{"compound": "Mn3AgN", "space_group": "P-4m2", "system": "+2% biaxial strain in the (001) plane", "method": "vdW-DF-cx", "density of states within about 0.4 eV of the Fermi energy [states/eV per atom]": 0.816, "maximum atom-resolved spin moment [μB]": 3.110, "experiment": "unstrained Mn3AgN (Pm-3m): ordered moment 3.1 μB (for Mn)"}
{"compound": "WV3Se2Te6", "space_group": "P3m1", "method": "revPBE", "density of states within about 0.4 eV of the Fermi energy [states/eV per atom]": 0.437, "degree of spin polarisation around EF [%]": -3.78, "maximum atom-resolved spin moment [μB]": 1.227}